Calculated properties

complex formed between AlF$_3$ and SiH$_3$ prior to the gas-phase abstraction yielding AlF$_2$ and SiH$_3$F, doublet by ωB97X-D3(BJ) -> Al-F distance (bond that the reaction breaks) 1.65 Å, Al-F Mayer bond order (bond that the reaction breaks) 1.09, Si-F distance (bond that the reaction forms) 3.37 Å, Si-F Mayer bond order (bond that the reaction forms) 0.00
a 6-atom Cu cluster on Si(100)-(2×1), with one NH2 and one H on each dimer, and every NH2 on the same side of the row, lowest form found, unreacted with the surface by PBEsol (remark: the same calculation in r2SCAN+rVV10 missed its lab check; an atom lies within the surface; may include a change of the surface itself; includes the cost of raising sunken adatoms to the surface; a larger cell may hold a lower, longer shape; rests on an intact structure that is metastable against reacting with the surface) -> energy to detach one atom as an isolated adatom 0.56 eV
O vacancy with 2 added Cl atoms near the amorphous Al$_2$O$_3$/amorphous InGaZnO$_4$ interface, 0.2 Å into the amorphous InGaZnO4 from interface 1 by HSE06 (remark: one site in one model; shallow levels aren't counted) -> stable charge with the Fermi level at the VBM of amorphous InGaZnO4 2 e, stable charge with the Fermi level at the CBM of amorphous InGaZnO4 0.00 e
Ru(EtCp)2 adsorbed on bare Ni(111), coverage 1.20 per nm², intact by r2SCAN+rVV10 (remark: partly dissociated, with a bond stretched by over 18%) -> net Bader charge on the adsorbate -0.34 e, work function change on adsorption -1.62 eV, magnitude of the adsorbate's Hirshfeld spin moment 0.05 μB
bare Cu(111) surface, MoO2Cl2 adsorbed on a full inhibitor layer of 3-hexyne (bound by hexyne → C6H9* + ½ H2; 2.7 per nm²), less one molecule per cell,, 1.48 nm² cell by r2SCAN+rVV10 (remark: not checked against measurements) -> molecular adsorption energy (negative if bound) -1.71 eV
clean RuAl(110) slab, O atom (bonded to O, and to Ru of the surface; one of 2 alike) of intact adsorbed O2, coverage 1.00 per nm² by r2SCAN on r2SCAN+rVV10 geometries (remark: at best metastable, as a reacted form is lower) -> Bader charge of O (ground state) -0.38 e, Bader charge of O (with the core hole, counting its charge) -0.31 e, adsorbate's gain of Bader electrons with the core hole (which overstates the charge transfer) 0.85
polar Pca2₁ phase of ZrO$_2$ with 3.12 cat.% Y and F on 1.56% of anion sites, stress-free, one quasi-random Zr31YO63F cell, uniform polarization reversal through the tetragonal structure by PBEsol (remark: the same calculation in r2SCAN+rVV10 missed its lab check; real films switch at far lower fields) -> intrinsic coercive field from the path's steepest slope (forward) 10.3 MV/cm, intrinsic coercive field from the path's steepest slope (backward) 10.1 MV/cm
3C-SiC (space group F-43m), Pb on Si's site, neutral, 1e20 defects/cm³ by r2SCAN + T-matrix and Boltzmann transport (remark: this method missed its lab check) -> reduction of the lattice thermal conductivity at 300 K 65 %, added thermal resistivity at 300 K 3.8 m K/kW
m-hafnium oxide, Hf self-interstitial, net spin 0 μB at charge 0 and 1 μB at charge -1 by HISS + one-dimensional multiphonon theory with HSE06 coupling (remark: a lower electronic state was found; from an extrapolated curve; near or past the s-wave limit, so it only shows fast capture; such values missed their lab check badly, and real capture can be far faster) -> direct multiphonon capture cross-section at 300 K (electron capture at charge 0) 1.7e-14 cm²
bimolecular gas-phase abstraction step SiH$_3$ + NbF$_5$ → SiH$_3$F + NbF$_4$ by PBE0-D3(BJ)//ωB97X-D3(BJ) (remark: the same calculation in ωB97M-V missed its lab check on transition metals' reaction enthalpies) -> reaction enthalpy at 298 K -101.2 kJ/mol
Si(nPr)(OMe)3 adsorbed on bare β-Mo2N(001), coverage 0.69 per nm², intact by r2SCAN+rVV10 (remark: the surface is metastable, as it has a lower form) -> deformation energy of the surface 0.33 eV, deformation energy of the adsorbate 3.76 eV, interaction energy of the deformed adsorbate and surface -6.60 eV, nonlocal dispersion term of the adsorption energy -1.00 eV
unsupported (101) nanosheet comprising 2 cationic layers of t-Hf$_{0.5}$Zr$_{0.5}$O$_2$ (P42/nmc), indexed on a 3.6 × 3.6 × 5.2 Å cell, Hf and Zr in alternate planes, bare by r2SCAN+rVV10 (remark: not checked against measurements) -> mean cation Bader charge in cation layer 1 (counted from the face with the higher vacuum level) 2.67 e, mean cation Bader charge in cation layer 2 (counted from the face with the higher vacuum level) 2.67 e